DFT results

| Formula | Space group | Case | Method | Remark | Result |
|---|---|---|---|---|---|
| Hf6MoCu | Pmmm | - | r2SCAN meta-GGA | - | D_calc 12.87 g cm⁻³; mean nearest-neighbour distance 2.891 Å; a-axis length 3.310 Å; unit cell dimension b 6.440 Å; c lattice constant 7.451 Å; mean first-shell distance at the Hf site 3.142 Å |
| HfMn3Ga8 | P3m1 | 6 GPa | SevenNet-l3i5 (machine-learned potential) | - | volume per atom 15.4 Å³ per atom |
| BaCaRuInO6 | F-43m | - | DFT (PBEsol) | not the ground state | lowest zone-centre optic mode frequency (negative when imaginary) -197.1 cm^-1 |
| Rb2TeO2F4 | I4/m | -0.75% uniaxial deformation along [100] | SevenNet-0 (machine-learned potential) | - | strain energy per atom 0.046 meV per atom; uniaxial normal stress (compression negative) -0.096 GPa |